1. orthorhombic GeO$_4$Si(0 1 0) surface (No. 65), 12.3 Å film: PBE+D3(BJ) electron affinity 5.5 eV
2. zinc-blende SiGe (F-43m), (110) surface, 13.9 Å film, hydrogen-capped: r²SCANh electron affinity 3.2 eV
3. tetragonal SZn(0 0 1) surface (No. 136), 15.2 Å film: PBE+D3(BJ) electron affinity 3.6 eV [lab value: SZn (cubic, F-43m): electron affinity = 3.9 eV (298 K)]
4. monoclinic Ga$_4$Se$_3$Te (No. 8), two-dimensional structure, 1 layer: PBE0@PBE (remark: doubtful) electron affinity 3.3 eV
5. rhombohedral Ga$_2$NP(11$\bar{2}$0) surface (No. 160), 5.3 Å film: DFT-PBEsol electron affinity 4.5 eV
6. rhombohedral GeSb$_2$Se$_4$ (No. 160), two-dimensional structure, 1 layer: rev-vdW-DF2 (remark: doubtful) electron affinity 5.0 eV
7. monoclinic HfSSe (No. 12), two-dimensional structure, 2 layers: rev-vdW-DF2 electron affinity 5.4 eV
8. rutile GeO$_2$(0 0 1) surface (No. 136), 4.3 Å film: DFT-PBEsol electron affinity 6.2 eV
9. orthorhombic GaInN$_2$(0 1 0) surface (No. 26), 17.5 Å film: DFT-PBE electron affinity 4.3 eV
10. Mo2SSe3 (P21/m), sheet, 1 layer: PBE+D3(BJ) (remark: doubtful) electron affinity 3.7 eV
11. orthorhombic AsCd(0 0 1) surface (No. 61), 4.1 Å film: DFT (LDA) electron affinity 3.6 eV
12. rhombohedral PbSSnTe(11$\bar{2}$0) surface (No. 160), 4.4 Å film: PW91 electron affinity 3.5 eV
13. CdZn2S2Se (I-4m2), (100) surface, 5.9 Å film: HSE06@PBE electron affinity 3.6 eV
14. orthorhombic SSn(0 1 0) surface (No. 62), 8.0 Å film: PBE0@PBE electron affinity 3.5 eV [lab value: SSn (Pnma): electron affinity = 3.65 eV (single crystal, 300 K, XPS and IPES)]
15. monoclinic GaIn$_3$N$_4$(0 1 0) surface (No. 8), 5.2 Å film: SCAN electron affinity 4.8 eV
16. monoclinic Cd$_3$SSe$_3$Zn(0 1 0) surface (No. 8), 4.2 Å film: WC electron affinity 3.4 eV
17. tetragonal Mg$_4$OSb$_2$(0 0 1) surface (No. 139), 21.6 Å film: DFT-r2SCAN electron affinity 4.2 eV
18. AlAs$_3$GaIn, (10$\bar{1}$0) slab, about 7 Å thick (on the ordered crystal's own axes): DFT (LDA) electron affinity 4.1 eV
19. tetragonal AlInN$_5$Sc$_3$(1 1 0) surface (No. 107), 6.7 Å film: DFT (LDA) electron affinity 3.3 eV
20. AlN(10$\bar{1}$0) surface, 16.2 Å film: DFT-r2SCAN electron affinity 2.5 eV [lab value: AlN (wurtzite, P63mc): electron affinity = 1.9 eV (298 K)]
21. rhombohedral BiSbTe$_3$ (No. 160), two-dimensional structure, 2 layers: DFT (LDA) electron affinity 4.6 eV
22. orthorhombic HfO$_4$Zr(1 0 0) surface (No. 59), 5.4 Å film: rev-vdW-DF2 electron affinity 2.5 eV
23. tetragonal O$_4$PSc(1 0 0) surface (No. 82), 11.4 Å film: DFT-r2SCAN electron affinity 3.4 eV
24. InGaAlP3 (Cm), (010) surface, 8.0 Å film: HSE06@PBE electron affinity 3.8 eV
25. CdSb-type AsZn(0 0 1) surface, 7.6 Å film: HSE06@PBE electron affinity 3.7 eV
26. orthorhombic Hg$_2$SeTe(0 1 0) surface (No. 26), 7.7 Å film: r²SCAN+D3(BJ) electron affinity 4.4 eV
27. rhombohedral LiNbS$_3$(11$\bar{2}$0) surface (No. 161), 9.5 Å film: HSE06@PBE electron affinity 4.6 eV
28. triclinic SSeSn (No. 1), two-dimensional structure, 2 layers: DFT (LDA) (remark: doubtful) electron affinity 5.7 eV
29. trigonal AlGaN$_2$(11$\bar{2}$0) surface (No. 156), 9.5 Å film: LAK electron affinity 3.3 eV
30. Ga$_2$SSe, two-dimensional structure: PBE+D4 (remark: doubtful) electron affinity 3.6 eV
31. trigonal SeTeW (No. 164), two-dimensional structure, 4 layers: PBE+D3(BJ) electron affinity 3.4 eV
32. rhombohedral AlAs$_5$In$_4$(11$\bar{2}$0) surface (No. 160), 6.4 Å film: DFT-PBEsol electron affinity 4.7 eV